DFT-PBEsol run on ZrPtSi₂ (Pmn2₁), substitutional Ir on the Pt site (Ir_Pt), 1 in 8 finished: substitution energy E_sub = -0.06 eV
PBE+D3(BJ) run on chalcopyrite CaGeN₂, (110)-oriented surface, 5.7 Å film finished: electron affinity χ = 2.52 eV
SevenNet-l3i5 (machine-learned potential) run on W₂MoGe₂Si₄ (Imm2) finished: compression modulus = 218 GPa
HSE06@PBE run on GaBP₂ (R3m), (11-20)-oriented surface, 7.0 Å film finished: VBM depth below vacuum = 5.77 eV
DFT-HSE06 run on Al₆As₅P (P31m), (10-10)-oriented surface, 6.0 Å film finished: theoretical lowest direct bandgap = 2.024 eV
DFT (LDA) run on Ta₂NbGe₄Si₂, (001) surface slab, about 13 Å thick (on the ordered crystal's own axes) finished: theoretical band-gap energy = 0.00 eV
DFT-PBEsol run on Sb₃Ga₃Se₆TeS₂, two-dimensional (2D) nanosheet (remark: doubtful: the cell and its end members may not have kept one structure) finished: alloy formation energy referenced to the corresponding SbGaSe₂Te and SbGaSe₂S sheets = -3.166 meV atom⁻¹
DFT-PBEsol run on zincblende mercury selenide, (110)-oriented surface, 17.4 Å film (remark: doubtful: the gap is so narrow that the bands may be crossed or inverted) finished: theoretical band-gap energy = 0.05 eV; vs experimental value: bulk HgSe (F-43m): band gap 0.0 eV (zero-gap material)